{"formula": "YVOSe₂", "sg": "#12", "xc": "PBEsol", "mean distance from V to its 2 nearest neighbours [Å]": 2.245}
{"formula": "Zr₂VGaN", "sg": "#36", "xc": "r2SCAN", "mean distance from V to its 2 nearest neighbours [Å]": 2.060}